## one Re atom on free-standing monolayer GaS with one S vacancy in the upper face
r²SCAN+rVV10 results
remark: not checked against measurements; the top is a crossing of two electronic states; a trap on the path costs more to leave; from below, a trap on the path costs more to leave; the highest hop lies on one face, not in the crossing; leaving the opening costs more
E_b(top→bottom) through the sheet, referenced to the landing site: 3.51 eV
through-sheet diffusion barrier from below, starting at the landing site: 0.58 eV

## diamond cubic elemental silicon, substitutional Au next to substitutional Te, in its lowest form at each charge
DD-r²SCAN results
remark: the spin is unsure
lowest principal value of the force dipole tensor at defect charge q = +1, Fermi level at the top of the valence band (positive when it dilates the crystal): -0.5 eV
second-largest principal value of the elastic dipole tensor P_ij at q = +1 with the Fermi level at the valence band edge (positive sign for expansion): 14.3 eV
P_max(q = +1, E_F = E_VBM), largest eigenvalue of the elastic dipole tensor (positive = expansion): 15.8 eV

## a-Si2N2O, reaction Si-N + HCl → Si-Cl + H-N of one molecule with one Si-N bond, at one 1.87 Å bond picked for a low product, with the attacked Si bonded to 1 O and 3 N, and the leaving N to 3 Si at angles of 89° and 153° to the bond, in the product
r²SCAN+rVV10 results
remark: a learned potential made the glass
net Bader charge of the silicon atom under attack: 3.09 e
atoms-in-molecules (AIM) net charge of the leaving nitrogen: -2.01 e
partial charge (Bader) on the molecule's Cl: -0.78 e
Bader charge of the transferred hydrogen: 0.46 e

## amorphous In-Zn oxide (In:Zn = 1:5), O atom (of a hydroxyl; neighbours Zn at 1.98 Å (which has 3 O), Zn at 2.02 Å (4 O), Zn at 2.34 Å (6 O); H at 1.002 Å; 1.0 Å from the defect) at interstitial H (charge -1; as a hydroxyl; nearest metals Zn at 2.4 Å, Zn at 2.5 Å, Zn at 2.7 Å, Zn at 2.8 Å and Zn at 2.8 Å)
DFT-r2SCAN results
remark: such values missed their lab check; a learned potential made the glass; it may ionize in a larger cell; metals trap two of the electrons, and in HSE06 such forms are almost never as stable as charge +1; the sign means little, as η is near 1
electric quadrupole coupling constant C_Q of the O-17 nucleus: 4.31 MHz
asymmetry parameter of the nuclear quadrupole interaction: 0.95

## pristine (001) facet of m-HfO2, surface Hf atom (bonded to 5 O, and to O and C of the adsorbate; 0.8 Å below the adsorbate-free surface's top heavy atom) beside intact adsorbed CO2, coverage 0.95 per nm²
r²SCAN+rVV10 results
remark: the surface is metastable, as it has a lower form
Hf-O bond length (min): 1.92 Å
distance from Hf to its farthest bonded O neighbor: 2.41 Å
surface–adsorbate Hf–O bond length: 2.29 Å
surface–adsorbate Hf–C bond length: 2.65 Å

## a single Pt adatom on 4H-SiC(0001), with one H on each top Si atom
HSE06+D3(BJ)//r²SCAN+rVV10 results
remark: the same calculation in r2SCAN+rVV10 missed its lab check on metal adatoms; it has partly or wholly broken a bond of the surface
adsorption energy referenced to the isolated gas-phase atom (negative if bound): -4.083 eV

## amorphous In-Ga-O with In:Ga = 1:5, O atom (neighbours Ga at 1.82 Å (which has 5 O), Ga at 1.85 Å (5 O)), defect-free, quenched sample 5, 1 eV broadening, energy scale calibrated to ZnO's measured peak
LAK with a full core hole on r²SCAN geometries results
remark: such values missed their lab check; a learned potential made the glass
O K-edge onset energy (σ = 0.25 Mb): 532.00 eV
center of gravity of the O K-edge absorption from 528 to 548 eV: 538.76 eV
O K-edge XAS peak position (1st of 3 peaks): 534.2 eV
energy of the 2nd of 3 maxima in the oxygen K-edge X-ray absorption spectrum: 539.0 eV
O K-edge XANES peak position (peak 3 of 3): 545.2 eV

## cubic Ir (iridium) (space group Fm-3m), ruthenium as a solute on the (111) face, unreconstructed, with the B step (close-packed, with a triangular microfacet), on the vicinal (332) surface with terraces 12.5 Å wide, one Ru per 8.1 Å of step
RPBE on rescaled PBEsol geometries results
remark: the same calculation in r2SCAN+rVV10 missed its lab check
E_terrace − E_step (total energies at the most stable site of each kind, positive if the step is preferred): 0.12 eV
ΔE_step per unit step length (Ru, terrace → step): -15 meV/Å
log10 enrichment factor of the preferred step site over the preferred terrace site from dilute-limit Boltzmann statistics at 25 °C: 2.0
log10 enrichment factor of the preferred step site over the preferred terrace site from dilute-limit Boltzmann statistics at 200 °C: 1.3
log10 enrichment factor of the preferred step site over the preferred terrace site from dilute-limit Boltzmann statistics at 400 °C: 0.9

## 2H-MoSe2 (space group P63/mmc) with Ti replacing 4.17% of the Mo atoms (6.7×10²⁰ cm⁻³), bulk layered crystal, periodic array of neutral dopants, at the undoped r2SCAN+rVV10 lattice, no spin-orbit coupling
TASK on r²SCAN+rVV10 geometries results
remark: not checked against measurements; its carriers are neither clearly free nor bound
ΔE_C on doping (host-core aligned): 0.048 eV
fraction of spectral weight preserved at the conduction band edge: 96 %
Ti contribution to the conduction band minimum: 0.4 %

## zinc-blende gallium monophosphide, Si incorporated on the Ga sublattice next to a vacant Ga site, charge +1, spin 3/2, about Cs symmetry, nucleus: P with 3 Ga at 2.35 to 2.36 Å, with the most spin
DD-PBE0 on HSE06 geometries results
remark: the ground state is unsure
Voronoi spin population of the atom: 0.618 electrons

## HfO2-on-silicon system with (001) substrate orientation, Hf atom (bonded to 6 O at 2.00 to 2.21 Å; 3.8 Å from the defect's centre; 5.6 Å into the amorphous HfO2 from the interface) at an O vacancy (charge 0; 6.6 Å into the amorphous HfO2 from the interface) in a stack
r²SCAN ΔSCF on HSE06 geometries results
remark: atoms' shifts narrowly missed their lab check; one small model of the interface; the frozen core made Hf's shifts 21% too large in test molecules
Hf 4f XPS peak shift toward higher binding energy from the average position inside the amorphous HfO2 before the defect is introduced: -0.42 eV

## bixbyite In2O3 (space group Ia-3), interstitial N, net spin 2 μB at charge +1 and 1 μB at charge 0
DD-r²SCAN results
remark: such barriers missed their lab check, and real ones can be far lower
classical electron-capture energy barrier from the crossing of the configuration-coordinate curves, initial charge +1: 0.06 eV

## low quartz (silicon(IV) oxide), Hf incorporated on the Si sublattice next to a Na interstitial, charge 0, spin 1/2, about C1 symmetry, nucleus: O with 1 Si at 1.59 Å, 1 Hf at 2.03 Å and 1 Na at 2.25 Å, 2.03 Å from the atom with the most spin
r²SCAN on HSE06 geometries results
remark: this charge is never the stable one; in a test radical the isotropic part was over 25% off the all-electron value
Fermi contact hyperfine coupling a_iso of ¹⁷O: -24.6 MHz
anisotropic part b of the ¹⁷O hyperfine interaction (A∥ = a_iso + 2b): -3.80 MHz

## bare zinc-blende ZnS(110), recoil ejection of Zn from the surface, kick along the outward normal to the Zn atom, which has 3 Zn-S bonds to the surface and lies 0.56 Å below the highest atom, 1.22 nm² cell at 0 K
HSE06 on r²SCAN geometries results
remark: not checked against measurements
vertical dissociation energy for removing a neutral zinc atom at fixed geometry: 5.36 eV

## initially bare β-Si3N4(10-10), after adsorbing 9.1 H per nm², 1.32 nm² cell
RPBE//r²SCAN+rVV10 results
remark: a rebuilt layer, which a real surface needn't reach
vacuum potential energy step change from the unmodified surface, relative to the deep-slab potential: -1.28 eV

## the reaction Si3H8* → SiH3SiHSiH3* + H* on Si-terminated TaSi2(10-12) precovered with 7.9 CH3O per nm², 1.53 nm² cell
rev-vdW-DF2 results
remark: this method missed its lab check on clean surfaces' barriers; the layer has a lower arrangement that the search missed; the surface itself rearranges; counts from the reactant's rearranged layer; the top may be too high, as its layer is in a higher form than the reactant's; the search may have missed a lower arrangement of the layer; may include a further rebuilding of the surface; getting through the layer probably has a higher barrier; only an estimate, as no saddle converged; further bonds break past the saddle
transition-state level on the energy profile, with the gas-phase reactant as zero: 1.14 eV